Computed values

cuprite Cu2O, biaxial ε_∥ = -1.2%, (111) plane; rigid-ion Morse (force field) (remark: without LO-TO splitting); highest optical phonon frequency at Γ: 723 1/cm [lab value: unstrained Cu2O (Pn-3m): highest zone-centre phonon 79 meV (Γ4- (Γ15-) mode)]